First-principles data

We ran HSE06 on r2SCAN geometries on an H atom (of a hydroxyl; nearest O at 0.974 and 2.07 Å; its O has Ga at 1.96 Å (which has 4 O), Zn at 2.03 Å (4 O), Zn at 2.32 Å (4 O)) at an O vacancy holding two H (charge +2; as one H on metal and a hydroxyl; the missing O was bonded to 1 Ga and 3 Zn; nearest metals Zn at 1.8 Å, Zn at 1.9 Å, Zn at 2.7 Å, Ga at 3.1 Å and In at 3.4 Å) in amorphous InGaZnO4 (remark: such values missed their lab check, which had only other elements; a learned potential made the glass) and found that its quadrupolar coupling C_Q(²H) is 0.274 MHz and its asymmetry parameter of the nuclear quadrupole interaction is 0.04.